Calculated properties

[PET-MAD-S 1.6 (machine-learned potential)] N3ScTi2 (Immm, No. 71): G_VRH = 163.2 GPa, polycrystalline Young's modulus (Hill) = 401.4 GPa, ν (Hill average) = 0.229, polycrystalline longitudinal elastic wave velocity v_l = 9.627 km/s, aggregate shear-wave velocity V_S = 5.705 km/s, Debye temperature derived from elastic moduli = 870.8 K
[MACE-MPA-0+D3(BJ) (machine-learned potential)] BrIO2Y2 (C2/m, No. 12): G_VRH = 15.57 GPa, polycrystalline Young's modulus (Hill) = 40.22 GPa, highest Gamma-point phonon wavenumber of the calculated cell = 480.8 cm⁻¹, ΔE_mix vs. R-3m YOBr and R-3m YOI = -5.121 meV atom⁻¹, ν (Hill average) = 0.291
[MACE-MPA-0 (machine-learned potential)] AuLiPd6Pt4 (I4/mmm, No. 139): G_VRH = 53.94 GPa, polycrystalline Young's modulus (Hill) = 145.5 GPa, elastic stiffness coefficient c11 = 201.7 GPa, elastic stiffness coefficient c12 = 147.1 GPa, elastic stiffness coefficient c13 = 135.4 GPa, elastic stiffness coefficient c33 = 201.8 GPa
[PBEsol] AgPtTa6 (Pm-3, No. 200): G_VRH = 91.40 GPa, polycrystalline Young's modulus (Hill) = 241.1 GPa, elastic stiffness coefficient c11 = 428.7 GPa, elastic stiffness coefficient c12 = 118.7 GPa, elastic stiffness coefficient c44 = 63.24 GPa, ν (Hill average) = 0.319
[PET-OMat-S (machine-learned potential)] Br4Cu2KLi (I222, No. 23): G_VRH = 4.79 GPa, polycrystalline Young's modulus (Hill) = 12.35 GPa, ν (Hill average) = 0.290, polycrystalline longitudinal elastic wave velocity v_l = 2.163 km/s, aggregate shear-wave velocity V_S = 1.177 km/s, Debye temperature derived from elastic moduli = 126.3 K
[PET-OMat-S (machine-learned potential)] Ti5WSb2 (P-4m2): G_VRH = 51.17 GPa, polycrystalline Young's modulus (Hill) = 135.7 GPa, elastic stiffness coefficient c11 = 219.7 GPa, elastic stiffness coefficient c12 = 91.44 GPa, elastic stiffness coefficient c13 = 71.58 GPa, elastic stiffness coefficient c33 = 264.0 GPa
[PET-OMat-S (machine-learned potential)] V3Mo5 (Im-3m): G_VRH = 71.65 GPa, polycrystalline Young's modulus (Hill) = 194.6 GPa, elastic stiffness coefficient c11 = 378.8 GPa, elastic stiffness coefficient c12 = 154.0 GPa, elastic stiffness coefficient c44 = 52.57 GPa, ν (Hill average) = 0.358
[EAM (force field)] Ag2AuPd5 (P2/m, No. 10): G_VRH = 39.66 GPa, polycrystalline Young's modulus (Hill) = 109.8 GPa, ν (Hill average) = 0.384, polycrystalline longitudinal elastic wave velocity v_l = 4.086 km/s, aggregate shear-wave velocity V_S = 1.771 km/s, Debye temperature derived from elastic moduli = 238.8 K
[PET-OMat-S (machine-learned potential)] Au3Er4Li (P4/mmm, No. 123) (remark: not the ground state): G_VRH = 25.86 GPa, polycrystalline Young's modulus (Hill) = 67.89 GPa, elastic stiffness coefficient c11 = 99.26 GPa, elastic stiffness coefficient c12 = 51.56 GPa, elastic stiffness coefficient c13 = 44.85 GPa, elastic stiffness coefficient c33 = 71.84 GPa
[SevenNet-0+D3(BJ) (machine-learned potential)] Bi3AsO4F4 (P1): G_VRH = 13.90 GPa, polycrystalline Young's modulus (Hill) = 35.31 GPa, ν (Hill average) = 0.270
[PET-OMat-S+D3(BJ) (machine-learned potential)] BaSeSrTe (R3m, No. 160): G_VRH = 21.03 GPa, polycrystalline Young's modulus (Hill) = 53.04 GPa, elastic stiffness coefficient c11 = 62.67 GPa, elastic stiffness coefficient c12 = 18.90 GPa, elastic stiffness coefficient c13 = 28.53 GPa, elastic stiffness coefficient c33 = 55.95 GPa
[PET-OMAD-S (machine-learned potential)] AgAl3Ti4 (I4/mmm, No. 139): G_VRH = 54.15 GPa, polycrystalline Young's modulus (Hill) = 139.5 GPa, highest Gamma-point phonon wavenumber of the calculated cell = 330.3 cm⁻¹, ΔE_mix vs. P4/mmm TiAl and P4/mmm TiAg = -2.442 meV atom⁻¹, ν (Hill average) = 0.288, polycrystalline longitudinal elastic wave velocity v_l = 6.054 km/s
[PBEsol] F2INa3 (P-3m1, No. 164): G_VRH = 14.72 GPa, polycrystalline Young's modulus (Hill) = 37.84 GPa, elastic stiffness coefficient c11 = 53.73 GPa, elastic stiffness coefficient c12 = 25.99 GPa, elastic stiffness coefficient c13 = 19.09 GPa
[PBEsol] BClN2Sr2 (R-3m, No. 166): G_VRH = 17.53 GPa, polycrystalline Young's modulus (Hill) = 47.19 GPa, elastic stiffness coefficient c11 = 86.66 GPa, elastic stiffness coefficient c12 = 41.29 GPa, elastic stiffness coefficient c13 = 32.94 GPa
[MACE-MPA-0 (machine-learned potential)] AgCu5Pt4 (Pmmm, No. 47): G_VRH = 55.51 GPa, polycrystalline Young's modulus (Hill) = 148.3 GPa, ν (Hill average) = 0.336, polycrystalline longitudinal elastic wave velocity v_l = 3.975 km/s, aggregate shear-wave velocity V_S = 1.977 km/s, Debye temperature derived from elastic moduli = 273.4 K
[PET-MAD-S 1.6 (machine-learned potential)] N2SrTi (R-3m, No. 166): G_VRH = 123.7 GPa, polycrystalline Young's modulus (Hill) = 298.8 GPa, elastic stiffness coefficient c11 = 314.2 GPa, elastic stiffness coefficient c12 = 102.7 GPa, elastic stiffness coefficient c13 = 69.86 GPa, elastic stiffness coefficient c33 = 426.4 GPa